We ran DD-r2SCAN on a Hg_Ti center in rutile titania (P4_2/mnm, #136) (total magnetic moment 0 μB for q = 0 and 1 μB for q = -1, metastable configuration at q = -1) (remark: one charge is never the lowest (negative U); depends on the cell's size; the host also self-traps holes; such values missed their lab check) and found that its emission bandwidth at 0 K for hole capture by a center of charge -1 is 0.54 eV. When Au on Zn's site in zinc-blende ZnS (F-43m) (net spin 2 μB at charge +1 and 1 μB at charge 0) is calculated with DD-r2SCAN (remark: such values missed their lab check), the photoluminescence linewidth at 0 K for recombination of a conduction-band electron with the defect in charge state +1 is 0.18 eV. When a Co_Si center in sinoite (disilicon dinitride oxide) (overall spin moment 6 μB when the defect charge is +1, 5 μB when it is 0) is calculated with DD-r2SCAN (remark: such values missed their lab check), the photoluminescence linewidth at 0 K for recombination of a conduction-band electron with the defect in charge state +1 is 0.53 eV. We ran DD-r2SCAN on a Rh_Ga center in zinc-blende gallium(III) arsenide (F-43m, #216) (overall spin moment 2 μB when the defect charge is 0, 3 μB when it is -1) (remark: the spin is unsure; such values missed their lab check) and found that its photoluminescence linewidth at 0 K for recombination of a conduction-band electron with the defect in charge state 0 is 0.11 eV. When P on Ge's site next to a vacancy of Si in zinc-blende SiGe (F-43m) (an ordered alloy, net spin 1 μB at charge 0 and 2 μB at charge -1) is calculated with HISS (remark: the spin is unsure; such values missed their lab check), the photoluminescence linewidth at 0 K for recombination of a conduction-band electron with the defect in charge state 0 is 0.10 eV. When a Hf_Y center in C-type yttrium(III) oxide (Y site type: 6 × O at mean 2.28 Å, spin polarization 1 μB at q = 0 and 0 μB at q = -1, metastable minimum used for q = -1) is calculated with hybrid DFT (HSE06) (remark: a lower electronic state was found; the host also self-traps holes; such values missed their lab check), the emission bandwidth at 0 K for hole capture by a center of charge -1 is 0.49 eV. When a Mg_Cu center in dicopper oxide (Cu2O) (Pn-3m, #224) (overall spin moment 0 μB when the defect charge is +1, 1 μB when it is 0) is calculated with DFT (r2SCAN) (remark: it has rearranged away from the named sites; depends on the cell's size; such values missed their lab check), the photoluminescence linewidth at 0 K for recombination of a conduction-band electron with the defect in charge state +1 is 0.12 eV and the emission bandwidth at 0 K for hole capture by a center of charge 0 is 0.13 eV. When the V_O–In_Zn center in B4 zinc(II) oxide (overall spin moment 1 μB when the defect charge is +2, 0 μB when it is +1) is calculated with DD-r2SCAN (remark: one charge is never the lowest (negative U); the pair isn't bound at some charges; such values missed their lab check), the photoluminescence linewidth at 0 K for recombination of a conduction-band electron with the defect in charge state +2 is 0.37 eV.